Calculated properties

We ran PBEsol on Heusler AgAuZn2 (+0.8% biaxial strain in the (001) plane) (remark: doubtful) and found that its energy relative to the unstrained cell is -1.066 meV/atom.

When Al4As6GaIn [C222] (+2.4% biaxial strain in the (001) plane, other dimensions held) is calculated with PET-MAD-S 1.6+D3(BJ) (machine-learned potential), the energy relative to the unstrained cell is 12.02 meV/atom and the mean in-plane stress, positive in tension is 3.293 GPa.

When C3NTi4 [R-3m] (-0.75% biaxial strain in the (0001) plane) is calculated with MACE-MPA-0 (machine-learned potential), the energy relative to the unstrained cell is 2.153 meV/atom and the mean in-plane stress, positive in tension is -4.596 GPa.

When MgZnHf2O6 [R3] (+1% biaxial strain in the (11-20) plane, other dimensions held) is calculated with PET-OMat-S+D3(BJ) (machine-learned potential), the energy relative to the unstrained cell is 2.769 meV/atom and the mean in-plane stress, positive in tension is 3.717 GPa.

We ran PBE on O6P2Zn [C2/c] (+6.75% shear strain between [001] and [010]) and found that its energy relative to the unstrained cell is 7.900 meV/atom and its shear stress is 3.110 GPa.

When sylvanite AgAuTe4 (-4.5% biaxial strain in the (100) plane, other dimensions held) is calculated with PBEsol (remark: doubtful), the energy relative to the unstrained cell is 21.87 meV/atom.

When LaYSc2O6 [P-6m2] (+3% uniaxial strain along [1-100], other dimensions held) is calculated with PET-OMAD-S (machine-learned potential), the energy relative to the unstrained cell is 8.514 meV/atom and the uniaxial stress, positive in tension is 6.104 GPa.

When CoNi2Si6 [Immm] (-0.75% biaxial strain in the (001) plane) is calculated with SevenNet-0 (machine-learned potential), the energy relative to the unstrained cell is 0.539 meV/atom and the mean in-plane stress, positive in tension is -0.951 GPa.

When vacancy-ordered double perovskite Br6Rb2Sn (-1.5% biaxial strain in the (001) plane) is calculated with CHGNet 0.3.0+D3(BJ) (machine-learned potential), the energy relative to the unstrained cell is 0.622 meV/atom and the mean in-plane stress, positive in tension is -0.193 GPa.

When Fe5Ni2 [C2/m] (-2.4% biaxial strain in the (001) plane) is calculated with EAM (force field), the energy relative to the unstrained cell is 15.22 meV/atom and the mean in-plane stress, positive in tension is -9.504 GPa.

We ran PET-OMAD-S (machine-learned potential) on A15 Nb3Rh (+3% uniaxial strain along [110]) and found that its energy relative to the unstrained cell is 7.914 meV/atom and its uniaxial stress, positive in tension is 5.090 GPa.

When LuSi2NbO8 [I-4m2] (+3.6% biaxial strain in the (100) plane) is calculated with MACE-MPA-0 (machine-learned potential), the energy relative to the unstrained cell is 38.62 meV/atom and the mean in-plane stress, positive in tension is 14.29 GPa.

When O8Si3Sn [Immm] (-3% biaxial strain in the (010) plane) is calculated with rigid-ion Morse (force field), the energy relative to the unstrained cell is 28.18 meV/atom and the mean in-plane stress, positive in tension is -17.01 GPa.

We ran PBEsol on I2NbSe16Ta3 [F222] (-2% uniaxial strain along [001]) and found that its energy relative to the unstrained cell is 1.684 meV/atom and its uniaxial stress, positive in tension is -1.024 GPa.

We ran EAM (force field) on Fe2Pt3Ni3 [Cmmm] (+3% uniaxial strain along [010]) and found that its energy relative to the unstrained cell is 3.029 meV/atom and its uniaxial stress, positive in tension is 2.730 GPa.

We ran GFN1-xTB (tight binding) on SiGe [R-3m] (+1% biaxial strain in the (10-10) plane) and found that its energy relative to the unstrained cell is 2.116 meV/atom and its mean in-plane stress, positive in tension is 1.446 GPa.

We ran MACE-MPA-0 (machine-learned potential) on AlAs3Ga2InSb [Pmm2] (-3% biaxial strain in the (010) plane) and found that its energy relative to the unstrained cell is 15.31 meV/atom and its mean in-plane stress, positive in tension is -3.099 GPa.

When GeNi2Si [Pmc21] (+3% biaxial strain in the (001) plane) is calculated with SevenNet-l3i5 (machine-learned potential), the energy relative to the unstrained cell is 9.442 meV/atom and the mean in-plane stress, positive in tension is 3.998 GPa.

When a 2D sheet of BiBrS (+1.5% biaxial strain in its plane) is calculated with r2SCAN, the energy relative to the unstrained cell is 3.348 meV/atom and the mean in-plane stress, positive in tension is 0.955 N/m.

When Ge2N4Sn [P21/m] (-1.5% biaxial strain in the (100) plane, other dimensions held) is calculated with MACE-MPA-0 (machine-learned potential), the energy relative to the unstrained cell is 7.655 meV/atom and the mean in-plane stress, positive in tension is -6.019 GPa.

When Al3CuPt [P3m1] (+2% biaxial strain in the (0001) plane) is calculated with PET-OMAD-S (machine-learned potential), the energy relative to the unstrained cell is 9.109 meV/atom and the mean in-plane stress, positive in tension is 4.652 GPa.

We ran PBE on GaO4TlZn [R3m] (+1% uniaxial strain along [11-20]) and found that its energy relative to the unstrained cell is 0.455 meV/atom and its uniaxial stress, positive in tension is 1.118 GPa.

When O4SiTi [Cmmm] (+1.5% biaxial strain in the (001) plane, other dimensions held) is calculated with vdW-DF-cx, the energy relative to the unstrained cell is 6.710 meV/atom and the mean in-plane stress, positive in tension is 7.418 GPa.

When MoN2W [P-3m1] (-2% biaxial strain in the (11-20) plane) is calculated with SevenNet-0 (machine-learned potential), the energy relative to the unstrained cell is 15.84 meV/atom and the mean in-plane stress, positive in tension is -12.10 GPa.